{"compound": "SiH3(NMe2) adsorbed on β-Si3N4(0001) with 6.0 Si-H and 6.0 NH per nm²", "system": "adsorbed as the whole molecule, 0.67 per square nanometre", "method": "r2SCAN+rVV10", "smallest H-acceptor separation among surface-donated N-H···N hydrogen bonds [Å]": 2.38}
{"compound": "surface reaction SiBr3CH3* → SiBr3* + CH3* on the Si termination of TiSi(210) indexed with b < c < a", "method": "harmonic transition-state theory on RPBE//rev-vdW-DF2", "remark": "only an estimate, as no saddle converged", "log10 of the reverse rate constant in s⁻¹ at 300 °C, per site at unit coverages": 1.1, "log10 of the fraction of gas-phase collisions with the surface that lead to reaction at 300 °C": -16.3}
{"compound": "Ni(CH3N(CH3)CH2CHN(CH3)CH3) adsorbed on Al-terminated NiAl(100)", "method": "rev-vdW-DF2", "smallest bond length between Ni of the adsorbate and Al of the surface [Å]": 2.33, "shortest Ni(adsorbate)–Ni(surface) bond length [Å]": 2.61, "smallest bond length between N of the adsorbate and Al of the surface [Å]": 2.10, "smallest bond length between C of the adsorbate and Al of the surface [Å]": 2.13, "maximum C-N bond length within the adsorbate [Å]": 1.55, "d(C–C) in the adsorbate [Å]": 1.53}
{"compound": "(OH + H)/Si(100)-(2×1) (one pair per dimer, all OH on one side of the row)", "system": "Cl atom (in Cl2Si; bonded to Si; one of 2 alike) of reacted SiCl2 (turned into Cl2HOSi (with OH from the slab, on Si)), areal coverage of 0.85 per square nanometer", "method": "r2SCAN ΔSCF on r2SCAN+rVV10 geometries", "remark": "not checked against measurements; the surface is metastable, as it has a lower form; other products may be lower", "Cl 2p3/2 binding energy shift relative to Cl bonded to Si in gas-phase SiCl2 [eV]": -1.97, "initial-state term of ΔEB(Cl 2p3/2) relative to Cl attached to Si in SiCl2 gas [eV]": -0.60, "Cl 2p3/2 core-level shift minus its initial-state part, relative to Cl bonded to Si in gas-phase SiCl2 [eV]": -1.37}
{"compound": "gaseous Si2F6", "system": "name: hexafluorodisilane", "method": "G0W0@ωB97X-D3(BJ)//ωB97X-D3(BJ)", "remark": "not checked against measurements", "EB of occupied level 7 (numbered from the HOMO, degenerate levels grouped) [eV]": 20.7, "EB of occupied level 8 (numbered from the HOMO, degenerate levels grouped) [eV]": 21.3, "EB of occupied level 9 (numbered from the HOMO, degenerate levels grouped) [eV]": 38.5, "EB of occupied level 10 (numbered from the HOMO, degenerate levels grouped) [eV]": 39.2}
{"compound": "gas-phase reaction MoCp2 + Si(OH)2(OSiH3)2 → MoH(OSi(OH)(OSiH3)2)Cp2", "system": "second reactant: a molecular model of a geminal silanol; surface modeled: silica", "method": "ωB97X-D3(BJ)", "Hirshfeld partial charge on Mo in the reaction product [e]": 0.51}
{"compound": "gas-phase dissociative ionization e⁻ + Cu(nacnac)(CNMe) → Cu(CNMe)⁺ + nacnac + 2 e⁻", "system": "CNMe: methyl isocyanide, nacnac: N,N'-dimethyl-2,4-pentanediiminato", "method": "B2GP-PLYP-D3(BJ)//ωB97X-D3(BJ)", "remark": "not checked against measurements; spin-contaminated", "thermochemical threshold at 0 K [eV]": 10.12}
{"compound": "a-In-Ga-O (cation ratio In:Ga = 1:2)", "system": "H atom (neighbours Ga at 1.54 Å (which has 3 O), Ga at 1.94 Å (5 O); nearest O at 2.34 and 2.57 Å) at an O vacancy holding one H (charge 0; as H on metal; the missing O was bonded to 1 In and 2 Ga; nearest metals Ga at 1.7 Å, Ga at 1.9 Å, Ga at 3.0 Å, Ga at 3.2 Å and In at 3.3 Å)", "method": "r²SCAN", "remark": "not checked against measurements; a learned potential made the glass; it may ionize in a larger cell; this form is never the stable one in HSE06", "isotropic part of the ¹H hyperfine tensor [MHz]": 3.8, "¹H hyperfine interaction along the principal axis of weakest coupling [MHz]": 2.6, "¹H hyperfine coupling tensor principal component (intermediate in magnitude) [MHz]": 3.2, "¹H hyperfine interaction along the principal axis of strongest coupling [MHz]": 5.5}
{"compound": "(Ca, Sn) co-doped layered hexagonal GaN with 4.17% Ca and 4.17% Sn on the cation sites, layers held flat", "system": "σ = 0, single SQS configuration, Ga44Ca2Sn2N48", "method": "PBEsol", "remark": "not checked against measurements", "lattice parameter a [Å]": 3.353, "cell length c [Å]": 4.712}
{"compound": "hydroxylated wurtzite ZnO(10-10) with 3.0 on-top OH, 3.0 μ-OH and 3.0 H2O per square nanometre", "system": "surface Zn atom (bonded to 4 O, and to 2 O of the adsorbate; 1.2 Å below the adsorbate-free surface's top heavy atom) beside reacted acetylacetone (enol) (split into C5H7O2 (on Zn) and H (on O)), areal coverage of 0.75 per square nanometer", "method": "r2SCAN+rVV10", "remark": "other products may be lower", "smallest bonded Zn–O distance [Å]": 2.07, "max. Zn-O bond distance [Å]": 2.17, "shortest Zn–O bond length to the adsorbate [Å]": 2.11, "longest Zn–O bond length to the adsorbate [Å]": 2.16}
{"compound": "dissociation of adsorbed SiH3CH3 into adsorbed CH3 and SiH3 on the Si-terminated (111) surface of C54 TiSi2 carrying 10.3 Cl atoms per nm²", "system": "lateral cell area: 1.36 nm²", "method": "harmonic transition-state theory on r2SCAN+rVV10//rev-vdW-DF2", "remark": "the same calculation in rev-vdW-DF2 missed its lab check on clean surfaces' barriers; the surface itself rearranges; the layer rearranges into a lower form than its reference; the layer has a lower arrangement that the search missed; the barrier may be too high, as the path starts above the reactants' lowest state; counts from the reactant's rearranged layer; the top may be too high, as its layer is in a higher form than the reactant's; may include a further rebuilding of the surface", "log10(k1/s⁻¹), forward step, T = 200 °C": -21.0, "log10(k1/s⁻¹), forward step, T = 300 °C": -15.5, "log10(k1/s⁻¹), forward step, T = 400 °C": -11.7}
{"compound": "a 3-atom Re cluster on a free monolayer of MoS2, with one top S in 16 missing", "method": "r2SCAN+rVV10", "remark": "this method missed its lab check; reactions weren't searched for, so a lower one may exist", "ΔE (surface-bond-breaking vs lowest-energy intact configuration) [eV]": -1.81}
{"compound": "Zn substituting for Al at the Σ3 (111)[1-10] symmetric tilt grain boundary in IrAl with the CsCl structure", "system": "areal solute density 1/0.62 nm⁻²", "method": "r²SCAN", "remark": "not checked against measurements", "impurity segregation energy at the most favourable site with respect to a substitutional lattice site in bulk IrAl (negative = exothermic) [eV]": 0.25}
{"compound": "the aqueous oxidation of the Ge-Sn bond of Ge(OH)3-SnH3 (a cluster model of GeSn) by peracetic acid", "system": "3 further explicit waters, etchant at 1 mol/L, multistep oxidation", "method": "ωB97M-V/SMD//B3LYP-D4", "remark": "this method missed its lab check", "electronic energy of the adduct intermediate relative to the separated reactants [kJ/mol]": -33.6, "electronic energy of the second transition state relative to the separated reactants (Sn-O forms, Ge-Sn breaks, O-O breaks and 2 H transfers) [kJ/mol]": 33.4}
{"compound": "tetragonal TiBaO3", "system": "strontium dopant on a titanium site (Sr_Ti)", "method": "DD-RSH-CAM", "remark": "the perfect host is probably unstable at 0 K; a further charge may be stable", "upper limit of the stable charge-state range [e]": 0.00, "lowest stable defect charge state [e]": -2}
{"compound": "Cl diffusion along the Σ5 (001) twist grain boundary in bcc Mo", "method": "RPBE", "remark": "the same calculation in r2SCAN missed its lab check", "E_seg relative to the most stable bulk Mo site (negative = bound) [eV]": -1.79}
{"compound": "gaseous CoH(PF3)3", "method": "ωB97X-D3(BJ)", "magnitude of the dipole moment [D]": 1.08}
{"compound": "NH2-terminated α-cristobalite SiO2(101) (4.9 groups per nm²)", "system": "reaction N-H* + GaMe3 → N-GaMe2* + CH4 (first ligand exchange), lateral cell size 1.63 nm²", "method": "HSE06-D3(BJ)//r2SCAN+rVV10", "remark": "the surface is metastable, as it has a lower form", "calculated thin-slab Eg including surface states prior to reaction [eV]": 6.06, "vacuum-aligned highest occupied eigenvalue of the initial slab [eV]": -6.69, "slab LUMO energy relative to vacuum before the reaction step [eV]": -0.64, "calculated energy gap of the thin slab including surface states at the reaction's saddle point [eV]": 5.14, "calculated gap between the highest occupied and lowest unoccupied levels of the reacted thin slab (surface states included, any gaseous product removed) [eV]": 5.77, "E_HOMO (slab, vs. vacuum, after reaction, any gas product removed) [eV]": -6.57}
{"compound": "c-BN", "system": "antisite nitrogen on the boron sublattice (N_B), overall spin moment 0 μB when the defect charge is 0, 1 μB when it is -1", "method": "DD-r2SCAN + one-dimensional multiphonon theory with HSE06 coupling", "remark": "a lower electronic state was found; from an extrapolated curve; such values missed their lab check badly, and real capture can be far faster", "σn (direct multiphonon, 300 K, q = 0) [cm²]": 2e-16}
{"compound": "extra Mg atom in H-free amorphous silicon oxycarbide with 9% C", "system": "charge state 0, averaged over cells", "method": "r²SCAN", "remark": "not checked against measurements; the glass is a bond-switching model; a lower path may be missing; charge or spin leaves the guest in some cells", "migration barrier over 10 Å from the lowest-energy site [eV]": 2.96}
{"compound": "CH3CH2I* dissociation to C2H5* + I* on O/Ru(0001) with 9.8 O atoms/nm²", "system": "lateral cell area: 1.02 nm²", "method": "rev-vdW-DF2", "remark": "a structure isn't fully relaxed", "transition-state C–I bond length for the bond being broken [Å]": 3.53, "absolute value of the transition-state imaginary frequency, frozen slab [1/cm]": 90, "net Bader charge on the adsorbate in the activated complex [e]": 0.22, "zero-point energy correction to the forward activation energy [eV]": -0.12}
{"compound": "amorphous Zr2Al2O7", "system": "reaction Zr-O + NH3 → Zr-NH2 + H-O of one molecule with one Zr-O bond, at one 2.17 Å bond picked as typical, with the attacked Zr bonded to 8 O, and the leaving O to 1 Al and 2 Zr at angles of 97° and 112° to the bond, in the product", "method": "r2SCAN+rVV10", "remark": "a learned potential made the glass; other bonds change too; the attacked bond doesn't fully break", "partial charge of the attacked zirconium from Bader analysis [e]": 2.63, "Bader charge of the leaving oxygen [e]": -1.42, "Bader charge q of the N from the incoming molecule [e]": -1.38, "QTAIM charge of the transferred H atom [e]": 0.63}
{"compound": "rearranged form of amorphous HfO2 with F, then modified (added HF: 1.7 per nm²)", "system": "recoil ejection of HfF5 from the surface, whole-group outward normal kick of HfF5 (shared ligands counted), surface bonds 1 Hf-O + 4 F-Hf, Hf depth 1.84 Å below the highest atom, 1.19 nm² cell at 0 K", "method": "HSE06 on r2SCAN geometries", "remark": "not checked against measurements; a learned potential made the glass", "frozen-geometry removal energy E_rem of neutral HfF5 [eV]": 14.10}
{"compound": "LaCl3(10-10) surface", "system": "reaction La(PF3)* + PF3(g) → La(PF3)2* at a top La atom (originally bonded to 8 Cl), A = 1.96 nm² per surface cell", "method": "RPBE//r2SCAN+rVV10", "remark": "not checked against measurements; a state may be metastable", "energy of reaction for ligand uptake [eV]": 1.26}
{"compound": "vacancy on the Ga site near the interface of SiO2 on both polar surfaces of GaN", "system": "3.9 Å into the GaN from interface 2, the N face, (000-1), of GaN against SiO2, at a site bonded to 4 N, Fermi level at the VBM of GaN, against α-Ga", "method": "HISS", "remark": "one site in one model; the defect moves or rebonds away from this site; a hybrid's energy for a metal is a doubtful reference; not checked against measurements", "defect formation energy in charge state +1 [eV]": 7.44}
{"compound": "fourth intermediate in the aqueous cleavage of the Si-N bond of Si(NHSiH3)(NH2)2-NHSiH3 (a cluster model of silicon nitride) by HF2⁻ with NH4⁺", "system": "3 further explicit waters, etchant at 1 mol/L, its parts already together, associative path; at this point: adduct", "method": "B3LYP-D4/C-PCM", "r(Si–N_leaving) [Å]": 1.925}
{"compound": "reaction of BBr2Cl with HCl to form BBrCl2 and HBr in the gas phase", "method": "ωB97X-D3(BJ)", "d(B–Cl) of the new bond in the first product [Å]": 1.74, "MBO of the newly formed B–Cl bond in product 1": 1.34, "Hirshfeld charge of B in the first product [e]": 0.14, "new H–Br bond length in the second product [Å]": 1.42, "Mayer bond order (MBO) of the newly formed H–Br bond in the second product": 0.99}
{"compound": "gaseous GeH2(NMe2)", "system": "name: (dimethylamido)dihydridogermanium", "method": "binary-encounter-Bethe (BEB) theory on G0W0 levels//ωB97X-D3(BJ)", "remark": "not checked against measurements", "total ionisation cross section σ_ion for 50 eV electrons [Å²]": 12.8, "total ionisation cross section σ_ion for 70 eV electrons [Å²]": 13.2, "total ionisation cross section σ_ion for 100 eV electrons [Å²]": 12.6, "total ionisation cross section σ_ion for 200 eV electrons [Å²]": 9.67, "total ionisation cross section σ_ion for 500 eV electrons [Å²]": 5.53, "total ionisation cross section σ_ion for 1000 eV electrons [Å²]": 3.32}
{"compound": "Al/Ru-terminated RuAl(110) with adsorbed CH3C(O)CHCCH2", "method": "rev-vdW-DF2", "change in zero-point energy upon adsorption [eV]": 0.03, "net adsorbate charge (Bader partitioning of the electron density) [e]": -1.21, "work function shift on adsorption at 1 adsorbate per 1.01 nm² [eV]": -0.74, "highest-frequency harmonic mode of the adsorbate [1/cm]": 3044}
{"compound": "NiSi", "space_group": "No. 62", "system": "Ti randomly substituted for Ni, 6% of Ni sites, equivalent to 3.1 per 100 total lattice sites", "method": "PBEsol", "D_calc [g cm⁻³]": 5.92, "(V − V_perfect)/V_perfect at equal number of lattice sites (uncertainty ≥ 0.5 pp) [%]": 2.1}
{"compound": "c-In2O3", "system": "silicon interstitial (Si_i), net charge +4 per defect, number density 1 x 10^20/cm^3, scattering by free charge carriers excluded", "method": "HSE06 (partly with r2SCAN force constants) + T-matrix and Boltzmann transport", "remark": "the same calculation in r2SCAN missed its lab check on dopants that give free carriers; the defect's scattering is probably a little low", "thermal conductivity (lattice part, 200 K) [W/(m·K)]": 11.4, "thermal conductivity (lattice part, 400 K) [W/(m·K)]": 6.52, "thermal conductivity (lattice part, 600 K) [W/(m·K)]": 4.87}
{"compound": "elementary step TaI2* → TaI* + I* on the Al termination of Al3Ta(110) at 9.3 nm⁻² C precoverage", "system": "lateral cell area: 1.4 nm²", "method": "RPBE//rev-vdW-DF2", "remark": "this method puts whole depositions too far uphill; the surface itself rearranges; the layer rearranges into a lower form than its reference; a pose with a barely broken bond is lower; an adsorbed state may be short-lived; the layer has a lower arrangement that the search missed; the search may have missed a lower arrangement of the layer; may include a further rebuilding of the surface", "reaction energy E_rxn, non-interacting separate adsorbates [eV]": -0.56}